Calculated properties

HSE06+D3(BJ) gives a (11-20) thin film of ordered Mg0.5Hg0.5I (about 8 Å thick (on the ordered crystal's own axes)) a conduction band minimum below the vacuum level of 2.80 eV. DFT-r2SCAN predicts that Ag2AuNTe4 (space group No. 113) has a density ρ of 7.241 g/cc, an average nearest-neighbour interatomic distance of 2.435 Å, a length of lattice vector a of 6.368 Å, a c-axis length of 10.60 Å and an average nearest-neighbor distance around Au (CN = 4) of 2.682 Å. BEEF-vdW predicts that Ge substituting for Ga (site 1 of 3) in Sr2Ir3AuGa4 (space group C222) (1 in 12) has a D(E) averaged from about 0.4 eV below to about 0.4 eV above EF of 0.489 states/eV per atom. r²SCAN-L gives PtAg3HgCu3 (space group Pmmm) (remark: doubtful: it includes the strain energy of another functional's geometry) a ΔE_mix vs. Pmmm PtHg4Cu3 and Pmmm PtAg4Cu3 of -9.344 meV/atom.